BaO6SnTe (P312, #149)
functional: the Bethe-Salpeter equation for an X-ray absorption spectrum (on r²SCAN's bands)
σ_abs at the first O K-edge XAS peak (BSE): 1.59 Mb